Simulation summary

At the transition-state theory on r2SCAN+rVV10 level, the reaction Mo(MeCp)(CO)2(NO) → Mo(MeCp)(CO)(NO)* + CO (Mo(MeCp)(CO)2(NO) = dicarbonyl(methylcyclopentadienyl)(nitrosyl)molybdenum) on 2×1-reconstructed Si(100) with both atoms of each dimer terminated by one H apiece (1.18 nm² slab cell, gas phase at 10 Pa) (remark: this method missed its lab check on sticking probabilities) shows a log10 of the net rate per site in s⁻¹ at 150 °C, for this reaction in the absence of competing ones of -12.7, a log10 of the net rate per site in s⁻¹ at 250 °C, for this reaction in the absence of competing ones of -10.5, a log10 of the net rate per site in s⁻¹ at 350 °C, for this reaction in the absence of competing ones of -9.0 and a log10 of the net rate per site in s⁻¹ at 450 °C, for this reaction in the absence of competing ones of -7.9.

According to transition-state theory on optB88-vdW//r2SCAN+rVV10, the reaction OH* + EtOH → OEt* + H2O (EtOH = ethanol) on amorphous HfO2 with 6.7 OH per nm² (1.19 nm² cell, gas at 10 Pa) (remark: r2SCAN+rVV10 missed its lab check on sticking probabilities; one patch of a glass that a learned potential made) has a log10 of the net rate per site in s⁻¹ at 150 °C, for this reaction in the absence of competing ones of 4.4, a log10 of the net rate per site in s⁻¹ at 250 °C, for this reaction in the absence of competing ones of 4.3, a log10 of the net rate per site in s⁻¹ at 350 °C, for this reaction in the absence of competing ones of 4.2 and a log10 of the net rate per site in s⁻¹ at 450 °C, for this reaction in the absence of competing ones of 3.9.

At the transition-state theory on r2SCAN+rVV10 level, the reaction N-H* + Ru(dmpd)2 → N-Ru(dmpd)* + Hdmpd (Ru(dmpd)2 = bis(2,4-dimethylpentadienyl)ruthenium) at a full inhibitor layer of acetylacetone (enol) (bound by Hacac + NH2* → C5H7O2* + NH3; 3.4 per nm²) on NH2/NH-terminated amorphous Si3N4 (4.3 NH2/nm², 4.3 NH/nm²) (1.16 nm² slab cell, gas phase at 10 Pa) (remark: not checked against measurements; from a constrained structure, not a true saddle; its edge-sharing tetrahedra may be unusually reactive; one patch of a glass that a learned potential made; the final products' energy is unknown; the slab has a lower form; with estimated vibrations) shows a log10 of the net rate per site in s⁻¹ at 150 °C, for this reaction in the absence of competing ones of -109.5, a log10 of the net rate per site in s⁻¹ at 250 °C, for this reaction in the absence of competing ones of -89.0 and a log10 of the net rate per site in s⁻¹ at 350 °C, for this reaction in the absence of competing ones of -75.0.

At the transition-state theory on r2SCAN+rVV10 level, the reaction O-H* + HfCpCl3 → O-Hf(C5H5)Cl2* + HCl (HfCpCl3 = trichloro(cyclopentadienyl)hafnium) at a full inhibitor layer of acetic acid (bound by AcOH + OH* → C2H3O2* + H2O; 3.4 per nm²), less one molecule per cell, on non-crystalline SiO2 with 4.1 surface OH groups per square nanometer (1.45 nm² slab cell, gas phase at 10 Pa) (remark: not checked against measurements; one patch of a glass that a learned potential made; the slab has a lower form; with estimated vibrations) shows a log10 of the net rate per site in s⁻¹ at 150 °C, for this reaction in the absence of competing ones of 2.1, a log10 of the net rate per site in s⁻¹ at 250 °C, for this reaction in the absence of competing ones of 1.5 and a log10 of the net rate per site in s⁻¹ at 350 °C, for this reaction in the absence of competing ones of 1.2.

At the transition-state theory on rev-vdW-DF2//r2SCAN+rVV10 level, the reaction Ru(tmm)(CO)3 → Ru(tmm)(CO)2* + CO* (Ru(tmm)(CO)3 = tricarbonyl(trimethylenemethane)ruthenium) at a full inhibitor layer of aniline (bound by aniline → C6H6N* + ½ H2; 4.5 per nm²), less one molecule per cell, on TiN (100), bare (1.78 nm² slab cell, gas phase at 10 Pa) (remark: not checked against measurements; from a constrained structure, not a true saddle; the product can fall back, so it assumes a further step that takes 1 s; with estimated vibrations) shows a log10 of the net rate per site in s⁻¹ at 150 °C, for this reaction in the absence of competing ones of -18.1, a log10 of the net rate per site in s⁻¹ at 250 °C, for this reaction in the absence of competing ones of -17.3 and a log10 of the net rate per site in s⁻¹ at 350 °C, for this reaction in the absence of competing ones of -16.7.

At the transition-state theory on rev-vdW-DF2//r2SCAN+rVV10 level, the reaction CF3C2H4SH → C3H4F3S* + H* (by S-H scission) on bare Ru(0001) (1.01 nm² cell, gas at 10 Pa) (remark: this method missed its lab check on sticking probabilities; an upper limit; no saddle was found) shows a log10 of the net rate per site in s⁻¹ at 150 °C, for this reaction in the absence of competing ones of 4.4, a log10 of the net rate per site in s⁻¹ at 250 °C, for this reaction in the absence of competing ones of 4.3, a log10 of the net rate per site in s⁻¹ at 350 °C, for this reaction in the absence of competing ones of 4.3 and a log10 of the net rate per site in s⁻¹ at 450 °C, for this reaction in the absence of competing ones of 4.2.

At the transition-state theory on ωB97M-V//r2SCAN+rVV10 level, the reaction O-H* + Ru(tmm)(CO)3 → O-Ru(CO)3(tmm·H)* (Ru(tmm)(CO)3 = tricarbonyl(trimethylenemethane)ruthenium) on a-Si2N2O with NH2, OH and NH surface densities of 1.7, 3.4 and 3.4 nm⁻² (1.18 nm² slab cell, gas phase at 10 Pa) (remark: r2SCAN+rVV10 missed its lab check on sticking probabilities; its edge-sharing tetrahedra may be unusually reactive; one patch of a glass that a learned potential made; the product can fall back, so it assumes a further step that takes 1 s; the slab has a lower form) shows a log10 of the net rate per site in s⁻¹ at 150 °C, for this reaction in the absence of competing ones of -7.9, a log10 of the net rate per site in s⁻¹ at 250 °C, for this reaction in the absence of competing ones of -9.0, a log10 of the net rate per site in s⁻¹ at 350 °C, for this reaction in the absence of competing ones of -9.8 and a log10 of the net rate per site in s⁻¹ at 450 °C, for this reaction in the absence of competing ones of -10.3.

According to transition-state theory on rev-vdW-DF2//r2SCAN+rVV10, the reaction Mo(MeCp)(CO)2(NO) → O* + C8H7MoNO2* (Mo(MeCp)(CO)2(NO) = dicarbonyl(methylcyclopentadienyl)(nitrosyl)molybdenum) at a full inhibitor layer of acetylacetone (enol) (bound by Hacac → C5H7O2* + ½ H2; 3.3 per nm²) on clean Mo(110) (1.54 nm² slab cell, gas phase at 10 Pa) (remark: not checked against measurements; a higher saddle may lie on the way; a spectator ligand has slipped on or left its metal; the inhibitors move aside, over an unknown barrier; with estimated vibrations) has a log10 of the net rate per site in s⁻¹ at 150 °C, for this reaction in the absence of competing ones of -26.8, a log10 of the net rate per site in s⁻¹ at 250 °C, for this reaction in the absence of competing ones of -22.5 and a log10 of the net rate per site in s⁻¹ at 350 °C, for this reaction in the absence of competing ones of -19.6.